CaCuBi (space group P6₃/mmc), structure optimized with r2SCAN
functional: LAK
remark: without dispersion, so weakly bound layers or chains may lie too far apart; its Fermi surface is small, so slight doping could change this greatly; it has a gap, or nearly one, in some functional, so may be no metal
product ρλ of resistivity and mean free path (constant mean free path, along a): 488 ×10⁻¹⁶ Ω m²
product ρλ of resistivity and mean free path (constant mean free path, along c): 1750 ×10⁻¹⁶ Ω m²
product ρλ of resistivity and mean free path (constant mean free path, from the conductivity's mean over directions): 643 ×10⁻¹⁶ Ω m²

Hf₅CuSb₃ (space group P6₃/mcm), structure optimized with r2SCAN
functional: DFT-HSE06
product ρλ of resistivity and mean free path (constant mean free path, along a): 34.8 ×10⁻¹⁶ Ω m²
product ρλ of resistivity and mean free path (constant mean free path, along c): 13.0 ×10⁻¹⁶ Ω m²
product ρλ of resistivity and mean free path (constant mean free path, from the conductivity's mean over directions): 22.3 ×10⁻¹⁶ Ω m²